DFT results

| compound | symmetry | case | method | result |
|---|---|---|---|---|
| rhombohedral double perovskite Ba2BiTaO6 | - | substitutional Co impurity at the Ta site, 1 out of 4 | r²SCAN | a-axis lattice constant 6.019 Å; c-axis length 14.65 Å; ⟨d_NN⟩ (dopant site, 6-fold coordination) 1.990 Å; ΔV_atom/V_atom -2.905 % |
| Ra2MgF6 | No. 139 | - | r²SCAN | a-axis lattice constant 4.111 Å; c-axis length 16.78 Å |
| Sc3Pd2Zn3 | P-62m | - | r²SCAN | a-axis lattice constant 6.948 Å; c-axis length 3.440 Å |
| Hg3Zn2Te5 | No. 22 | substitutional As impurity at the Te site (site 2 of 3), 1 out of 15 | r²SCAN | a-axis lattice constant 6.305 Å; unit-cell edge length b 6.304 Å; c-axis length 32.21 Å; ⟨d_NN⟩ (dopant site, 4-fold coordination) 2.572 Å; ΔV_atom/V_atom -1.700 % |
| CsAuS | No. 63 | substitutional P impurity at the S site, 1 out of 8 | HSE06 | a-axis lattice constant 7.118 Å; unit-cell edge length b 8.605 Å; c-axis length 6.984 Å; ⟨d_NN⟩ (dopant site, 2-fold coordination) 2.302 Å; ΔV_atom/V_atom 0.643 % |
| BaZnSn2 | No. 15 | - | r²SCAN | a-axis lattice constant 5.059 Å; unit-cell edge length b 19.42 Å; c-axis length 4.744 Å |
| Al8PAs6Sb | Pmm2 | Sn substituting for Sb, 1 in 4 | r²SCAN | a-axis lattice constant 8.028 Å; unit-cell edge length b 8.104 Å; c-axis length 5.741 Å; ⟨d_NN⟩ (dopant site, 4-fold coordination) 2.604 Å; ΔV_atom/V_atom 0.095 % |
| ZrTiSb2 | No. 4 | - | r²SCAN | a-axis lattice constant 5.542 Å; unit-cell edge length b 5.554 Å; c-axis length 5.545 Å |